DFT results

hexagonal NaBeSb [P-6m2, #187] / PBEsol / formation energy: -0.1 eV atom⁻¹
hexagonal Ca3NBi [P63/mmc, #194] / PBEsol (remark: without LO-TO splitting) / highest-frequency Γ mode without LO–TO splitting: 590 cm-1
monoclinic Ca2MnNi2 [C2/m, #12] / r²SCAN / theoretical VBM–CBM gap: 0.0 eV
orthorhombic Cd2Zn3S2Se3 [Imm2, #44] / r²SCAN / longest Se bond length in the first coordination shell: 2.629 Å
TiNbRh4Al2 [Pmm2] / LAK (remark: doubtful: it includes the strain energy of another functional's geometry) / formation energy: -0.6 eV atom⁻¹
tetragonal Sc2InAlN4 [P4mm, #99] / WC / theoretical smallest direct gap: 0.389 eV
monoclinic AgPO3 [C2/m, #12] / PBEsol (remark: doubtful) / mh* (harmonic average over directions): 1.112 m_e
rhombohedral Ge3C [R-3m, #166], +0.8% equibiaxial strain in (0001) / r²SCAN / out-of-plane strain ε⊥ for the (0001) orientation: -0.251 %